DFT results

Tl2SnF6 in Fm-3m
functional: r²SCAN
net spin moment: 0.00 μB per atom

RbTmS2 (rubidium thulium sulfide) in No. 166
functional: PBE
remark: 4f moments left out
net spin moment: 0.00 μB per atom